First-principles data

compound, symmetry, case, theory, remark, result, experiment
rocksalt ZrC, Fm-3m, -, PBE, -, a-axis lattice constant 4.710 angstrom; volumetric mass density 6.564 g/cm3; average distance from each atom to its closest neighbor 2.355 angstrom; shortest Zr nearest-neighbor distance 2.355 angstrom, "a = 4.692 Å (before irradiation), density 6.56 g/cm³ (fcc)"
Al1 O3 Sc1, C2/c, -, r2SCAN, -, m_e* 2.60 m₀, -
La1 Na1 O6 Ru2, I-42m, "(001) biaxial strain, ε = +0.8%", SevenNet-0 (machine-learned potential), -, cell volume per atom 12.1 Å³ per atom, -
Hf2Zr3MoN6, Cm, -1.5% biaxial strain in the (100) plane, PBE, -, a-axis lattice constant 12.39 angstrom; b lattice parameter 3.074 angstrom; unit cell dimension c 7.605 angstrom; volumetric mass density 9.837 g/cm3; average distance from each atom to its closest neighbor 2.220 angstrom; shortest Hf–neighbor distance in the first coordination shell 2.212 angstrom, -
V2Mo2O11, R-3m, -1% uniaxial strain along [0001], PBE0, -, theoretical minimum direct energy gap 2.447 eV, -
Hg1 Se1, P3_221, -, rSCAN, -, theoretical minimum direct energy gap 1.185 eV, Hg1 Se1 (F-43m): band gap 0.0 eV (zero-gap material)
Se3 Sn2 Te1, -, "free-standing 2D crystal, lattice parameters set to W2Se3Te values", LDA, -, density of states within about 0.2 eV of the Fermi energy 0.365 states/eV per atom, -
Ni1 Pt1 Si2, Pmc2_1, -1% strain applied along the [010] axis, r2SCAN+rVV10, doubtful: it includes the strain energy of another functional's geometry, elastic strain energy -0.673 meV per atom, -
NbWSe4, P-6m2, -, PBE+D3(BJ), -, enthalpy of formation -0.70 eV per atom, -
Ge1 N2 Zn1, R-3m, "(10-10) biaxial strain, ε = +0.5%", r2SCAN, -, theoretical VBM–CBM gap 1.18 eV, "unstrained Ge1 N2 Zn1 (orthorhombic, Pna21): band gap 3.3 eV (direct)"
orthorhombic La2Ti2O7, Cmc2_1, -1.2% strain applied along the [010] axis, WC, doubtful, directionally averaged hole effective mass (harmonic mean) 3.193 m₀, -
GaCrP, P-62m, "+1.6% uniaxial strain along [1-100], other dimensions held", PBEsol, doubtful: the cell may not be fully relaxed, average distance from each atom to its closest neighbor 2.411 angstrom; shortest Cr–neighbor distance in the first coordination shell 2.360 angstrom; maximum first-shell Cr–neighbour separation r_max 2.391 angstrom, -
Ba1 Hf2 O6 Sr1, Fm-3m, "-3.6% biaxial strain in (001), no Poisson relaxation", MACE-MPA-0+D3(BJ) (machine-learned potential), -, elastic strain energy 54.85 meV per atom; average of the two in-plane principal stresses (tension taken as positive) -18.88 GPa, -
As5 Ga3 In2, R3m, "(0001) biaxial strain, ε = -1%", GFN1-xTB (tight binding), -, cell volume per atom 24.5 Å³ per atom, -
cubic CaTiO3, -, -, GW (G0W0@LDA), -, theoretical VBM–CBM gap 3.38 eV, "CaTiO3 (perovskite, Pnma): band gap 3.49 eV (commercial sample)"
Cd2 Se1 Te2 Zn1, Imm2, "(100) biaxial strain, ε = +2%", PBEsol, -, elastic strain energy 5.587 meV per atom; average of the two in-plane principal stresses (tension taken as positive) 1.556 GPa, -
Al3 La3 N2 O6, Cm, "uniaxial [010] strain of +3%, laterally clamped", mBJ, -, theoretical VBM–CBM gap 3.40 eV, -
Re1 V4 W3 Zr4, C2/m, +2% strain applied along the [100] axis, PBE, -, maximum first-shell Re–neighbour separation r_max 2.636 angstrom; average lateral strain -0.724 %, -
Li6NI3, I4/m, -, PBE, -, enthalpy of formation -0.96 eV per atom, -
Cu1 Hf1 Zr1, I4mm, -, WC, -, density of states within about 0.2 eV of the Fermi energy 0.538 states/eV per atom; avg. Fermi velocity v_F 4.077 10⁵ m/s, -
C2 Si1 Ta1, P-4m2, -, PBE, without LO-TO splitting, highest optical phonon frequency at Γ 708 cm^-1, -
O3 W1, Pm-3m, -2.4% strain applied along the [111] axis, r2SCAN, -, elastic strain energy 5.109 meV per atom; σ_uniaxial (tensile > 0) -4.708 GPa, -
Hg1 S2 Zn1, R3m, under 6 GPa pressure, revTPSS, -, theoretical VBM–CBM gap 0.62 eV, -
CuZr, Pm-3m, +1.5% biaxial strain in the (111) plane, LDA, doubtful, strain perpendicular to the (111) plane -1.483 %, -
O3 Ti1 Zn1, Pm-3m, under 3 GPa pressure, MACE-MPA-0 (machine-learned potential), -, bulk modulus K 194 GPa, -
tetragonal PbTiO3, P4mm, +3% biaxial strain in the (001) plane, GW (G0W0@PBE), -, theoretical VBM–CBM gap 3.10 eV, -
Ru4SnSi3, R3, -, PBE, doubtful: it includes the strain energy of another functional's geometry, enthalpy of formation -0.38 eV per atom, -
SiSn, R3m, -1% biaxial strain in the (0001) plane, GFN1-xTB (tight binding), -, cell volume per atom 26.8 Å³ per atom, -
C3 Mo1 Ta2, C2/m, +1.5% strain applied along the [001] axis, PET-OMat-S (machine-learned potential), "doubtful: the cells may differ in a second way, such as a distortion that only some of them made, so their differences needn't come from the stated change", elastic strain energy 3.393 meV per atom; σ_uniaxial (tensile > 0) 6.312 GPa, -
O4 V1 W1, I-4m2, -, vdW-DF-C09, -, cell volume per atom 10.2 Å³ per atom, -
O5 Ta2, Pmmn, -, vdW-DF2, -, total energy with respect to the I4/mmm structure -147.0 meV per atom, -
Co1 Ni1 Si4, P4/mmm, +2% strain applied along the [001] axis, PET-OMat-S (machine-learned potential), -, min. optical phonon freq. at Γ (imag. as negative) 165.0 cm^-1, -